Computed values

crystal; space group; case; method; vacuum work function [eV]
V2PdN; P63/mmc, No. 194; (10-10) facet; DFT-r2SCAN; 4.2
TmMnSi; Pnma, No. 62; (201) facet; DFT-r2SCAN; 3.6
Li3RhAl4; I4/mmm, No. 139; (101) facet; DFT-r2SCAN; 3.3
HfVSi; P4/nmm, No. 129; (110) facet; DFT-r2SCAN; 4.0